Calculated properties

In the lab, ZnGeP2 (I-42d) shows a Debye temperature of 428 K (low-temperature limit, T to 0 K). r2SCAN gives chalcopyrite ZnGeP2 (I-42d) a highest phonon frequency of 401 cm-1, a highest longitudinal phonon frequency at gamma of 401 cm-1, a mean phonon frequency of 246 cm-1, a Debye temperature of the mean phonon frequency of 471 K, a widest phonon gap of 62 cm-1 and a zero point energy of 45.7 meV/atom.